DFT results

| formula | case | method | remark | enthalpy minus the summed enthalpies of the isolated reactants, all at 298 K [kJ mol⁻¹] |
|---|---|---|---|---|
| gas-phase ligand-exchange intermediate (reactants AlF3 + BH3, products AlHF2 + BH2F) | singlet state, after bond formation but before bond cleavage | PW6B95-D3(BJ)//ωB97X-D3(BJ) | not checked against measurements | -93.7 |
| the product complex of the gas-phase ligand exchange HfF4 + Al(CH3)3 → Hf(CH3)F3 + Al(CH3)2F | singlet | ωB97M-V//ωB97X-D3(BJ) | not checked against measurements | -139.8 |